First-principles data

## Heusler MnCo2Si (Fm-3m, cubic), +0.5% equibiaxial strain in (001)
DFT (LDA) results
D(E) averaged from about 0.2 eV below to about 0.2 eV above EF: 0.353 states/eV per atom
avg. Fermi velocity vF: 4.522 10⁵ m/s
degree of spin polarisation around EF: 74.49 %
maximum atom-resolved spin moment: 2.820 μ_B
measured: unstrained MnCo2Si (L21, Fm-3m): ordered moment 3.6 μB (for Mn)

## Pb3SiGe4 (R3m, rhombohedral), keeping the Sn3SiGe4 lattice
hybrid DFT (HSE06) results
D(E) averaged from about 0.2 eV below to about 0.2 eV above EF: 0.172 states/eV per atom